With HSE06 hybrid DFT, we obtain for ordered In0.5Ga0.25Al0.25N in Amm2 a longest Ga–neighbour distance in the first coordination sphere of 1.977 Å. Calculations on BaSrLiRuO6 in F-43m with HSE06 hybrid DFT yield a softest optical mode frequency at q = 0 (negative if unstable) of -28.93 cm^-1. Calculations on ZrMo2Se8 in C2/m with HSE06+D3(BJ) yield a computed energy band gap of 0.00 eV. With r2SCAN meta-GGA, we obtain for Y3CoAg2 in P4/mmm an average DOS within approximately ±0.2 eV of the Fermi level of 0.622 states/eV per atom, a spin polarization near the Fermi level of 12.54 %, a Hill shear modulus of 34.67 GPa, a VRH Young's modulus of 89.74 GPa, an elastic stiffness c11 of 118.4 GPa and an elastic stiffness c12 of 43.06 GPa. With HSE06+D3, we obtain for CO in Pnma a mean atomic volume of 22.0 A^3/atom. With r2SCAN meta-GGA, we obtain for ordered Sn2MgS1.5Se1.5 in C2/m (at 6 GPa) a computed energy band gap of 0.00 eV. Calculations on HfNiGeSi in P4/nmm with WC yield an average DOS within approximately ±0.2 eV of the Fermi level of 0.538 states/eV per atom. Calculations on LiAg3Cd2Ge2S4Se4 in C2 with HSE06 hybrid DFT yield a density of 4.866 g/cm³, an average nearest-neighbor distance of 2.384 Å, a lattice parameter along the a axis of 8.206 Å, a unit-cell edge length b of 11.88 Å, a lattice parameter c of 8.017 Å and a β (conventional cell) of 90.11 degrees.